DFT results

Task: estimate the DFT (LDA) result for the (100) surface of LaNiSiN (P4/nmm) (5.7 Å film).
Answer: DOS near EF (about ±0.2 eV) 0.462 states/eV per atom

Task: estimate the r2SCAN+SOC result for a (100)-oriented monoclinic Al4Cu3Ir4Mo surface (C2) (8.1 Å film).
Answer: DOS near EF (about ±0.2 eV) 0.539 states/eV per atom

Task: estimate the DFT-HSE06 result for tetragonal Pd2YMg (P4/mmm).
Answer: DOS near EF (about ±0.2 eV) 0.368 states/eV per atom and average band velocity magnitude at EF 7.525 10⁵ m/s

Q: What does DFT-r2SCAN give for a (100)-oriented orthorhombic RuWO4 surface (Cmmm) (10.2 Å film)?
A: The DOS near EF (about ±0.2 eV) is 0.585 states/eV per atom.

Task: estimate the HSEsol result for PtAg (R-3m).
Answer: DOS near EF (about ±0.2 eV) 0.425 states/eV per atom and average band velocity magnitude at EF 8.242 10⁵ m/s

Q: What does DFT-r2SCAN give for a film, in (001) orientation, of Cr2TeO6 (about 9 Å thick, with Se for the outermost O)?
A: The DOS near EF (about ±0.2 eV) is 0.287 states/eV per atom, the spin polarisation near the Fermi level is 78.96 % and the largest on-site spin moment is 3.222 Bohr magnetons.

Task: estimate the BEEF-vdW result for cubic AlCo2Si (Fm-3m).
Answer: DOS near EF (about ±0.2 eV) 0.312 states/eV per atom, average band velocity magnitude at EF 5.637 10⁵ m/s, spin polarisation near the Fermi level 51.45 % and largest on-site spin moment 0.606 Bohr magnetons

Task: estimate the r2SCAN+D3(BJ)-ATM result for a (010)-oriented orthorhombic VTaGe surface (Pnma) (3.4 Å film).
Answer: DOS near EF (about ±0.2 eV) 0.808 states/eV per atom